Calculated properties

| crystal | space group | functional | theoretical bandgap energy [eV] |
|---|---|---|---|
| BeCs<sub>2</sub>SiO<sub>4</sub> | Cmc2<sub>1</sub>, No. 36 | r2SCAN+rVV10 | 5.08 |
| WHgBa<sub>2</sub>O<sub>6</sub> | I4/m, No. 87 | DFT-HSE06 | 3.40 |
| Cs<sub>2</sub>GeSi | C2, No. 5 | DFT-HSE06 | 1.96 |
| PtCs<sub>6</sub>SeI<sub>2</sub> | P4/nmm, No. 129 | DFT-HSE06 | 2.37 |